Formula  Space group  Case  Functional  Density of states within about 0.2 eV of the Fermi level [states/eV per atom]
Ta5As4  I4/m  -  r2SCAN  0.325
Y2AlSnGe2  C2/m  -  PBE  0.409
TiW4  C2/m  (100) facet, film thickness 12.8 Å  PBEsol  0.684
TiTaSiGe  Cm  (010) facet, film thickness 7.1 Å  optB86b-vdW  0.804